La5Zn4Sn in P4/mmm was studied in r²SCAN, where its ρλ product along the least favorable axis equals 33.4 ×10⁻¹⁶ Ω m² and its transport spin polarization equals 1 %.
Pd5AuP in P4/mmm was studied in r²SCAN, where its mean Bader basin volume V_Bader of Pd equals 15.5 Å3, its mean Bader basin volume V_Bader of Au equals 17.9 Å3 and its mean Bader basin volume V_Bader of P equals 11.9 Å3.
Y4MnSe7 in Cm was studied in r²SCAN+rVV10, where its Curie–Weiss temperature equals -25 K.
LiHSeO3 in P212121 was studied in r²SCAN, where its electron effective mass equals 2.20 m0.